With optB88-vdW//r2SCAN+rVV10, we obtain for aniline adsorbed on bare (10-10) face of ruthenium (surface cell area 0.92 nm²) (remark: not checked against measurements; its electronic state is in doubt; r2SCAN+rVV10's magnetism here may be an artefact) a molecular adsorption energy, E(surface + molecule) − E(surface) − E(molecule) of -2.62 eV.
Calculations on HfI4 adsorbed on a full inhibitor layer of pyridine (bound by pyridine → C5H4N* + ½ H2; 4.7 per nm²), less one molecule per cell, on bare W(110) (1.48 nm² cell) with rev-vdW-DF2//r2SCAN+rVV10 (remark: not checked against measurements; it binds more strongly between the inhibitors) yield a molecular adsorption energy, E(surface + molecule) − E(surface) − E(molecule) of -0.93 eV.
Calculations on tetrakis(dimethylamido)hafnium adsorbed on a full inhibitor layer of 2,2,6,6-tetramethyl-3,5-heptanedione (enol) (bound by Hthd + NH2* → C11H19O2* + NH3; 1.7 per nm²) on a-Si3N4 surface bearing 4.3 NH2 groups and 4.3 NH groups per nm² (surface cell area 1.16 nm²) with r2SCAN+rVV10 (remark: not checked against measurements; one patch of a glass that a learned potential made; the slab has a lower form) yield a molecular adsorption energy, E(surface + molecule) − E(surface) − E(molecule) of -0.69 eV.
With optB88-vdW//r2SCAN+rVV10, we obtain for bis(ethylcyclopentadienyl)ruthenium adsorbed on a full inhibitor layer of hexanethiol (bound by HexSH → C6H13S* + ½ H2; 6.1 per nm²) on bare (111) face of copper (surface cell area 1.48 nm²) (remark: not checked against measurements) a molecular adsorption energy, E(surface + molecule) − E(surface) − E(molecule) of -0.58 eV.
Calculations on bis(cyclopentadienyl)dimethylhafnium adsorbed on a full inhibitor layer of (dimethylamino)trimethylsilane (bound by SiMe3(NMe2) + H* → SiC3H9* + C2H7N; 2.5 per nm²) on a-HfO2 slab with 6.7 surface OH per nm² (surface cell area 1.19 nm²) with ωB97M-V//r2SCAN+rVV10 (remark: not checked against measurements; one patch of a glass that a learned potential made) yield a molecular adsorption energy, E(surface + molecule) − E(surface) − E(molecule) of -0.89 eV.
Calculations on bis(ethylcyclopentadienyl)ruthenium adsorbed on a full inhibitor layer of HCOOH (bound by HCOOH + OH* → CHO2* + H2O; 1.4 per nm²), less one molecule per cell, on SiOCH model surface of methylated a-SiO2 (2.8 Si-CH3/nm², 1.4 OH/nm²) (surface cell area 1.45 nm²) with r2SCAN+rVV10 (remark: not checked against measurements; one patch of a glass that a learned potential made; the slab may have a lower form) yield a molecular adsorption energy, E(surface + molecule) − E(surface) − E(molecule) of -0.66 eV.
Calculations on bis(acetylacetonato)dioxomolybdenum adsorbed on a full inhibitor layer of acetic acid (bound by AcOH → C2H3O* + O* + ½ H2; 3.9 per nm²), less one molecule per cell, on bare (110) face of molybdenum (surface cell area 1.54 nm²) with optB88-vdW//r2SCAN+rVV10 (remark: not checked against measurements) yield a molecular adsorption energy, E(surface + molecule) − E(surface) − E(molecule) of -3.20 eV.
Calculations on tetrakis(dimethylamido)hafnium adsorbed on amorphous Ta2O5 with 4.7 OH per nm² (1.27 nm² cell) with optB88-vdW//r2SCAN+rVV10 (remark: not checked against measurements; one patch of a glass that a learned potential made; the slab has a lower form) yield a molecular adsorption energy, E(surface + molecule) − E(surface) − E(molecule) of -2.18 eV.
Calculations on (benzene)(1,3-cyclohexadiene)ruthenium adsorbed on a-TiO2 slab with 4.1 surface OH per nm² (surface cell area 1.46 nm²) with optB88-vdW//r2SCAN+rVV10 (remark: not checked against measurements; one patch of a glass that a learned potential made) yield a molecular adsorption energy, E(surface + molecule) − E(surface) − E(molecule) of -1.28 eV.
Calculations on MoO2Cl2 adsorbed on a full inhibitor layer of iodoethane (bound by EtI + H* → C2H5* + HI; 4.5 per nm²) on a-Al2O3 slab with 7.2 surface OH per nm² (surface cell area 1.11 nm²) with ωB97M-V//r2SCAN+rVV10 (remark: not checked against measurements; one patch of a glass that a learned potential made; the slab has a lower form) yield a molecular adsorption energy, E(surface + molecule) − E(surface) − E(molecule) of -1.07 eV.
With optB88-vdW//r2SCAN+rVV10, we obtain for tricarbonyl(trimethylenemethane)ruthenium adsorbed on a full inhibitor layer of methanethiol (bound by MeSH → CH3S* + ½ H2; 6.2 per nm²), less one molecule per cell, on bare TiN(100) (1.78 nm² cell) (remark: not checked against measurements) a molecular adsorption energy, E(surface + molecule) − E(surface) − E(molecule) of -0.42 eV.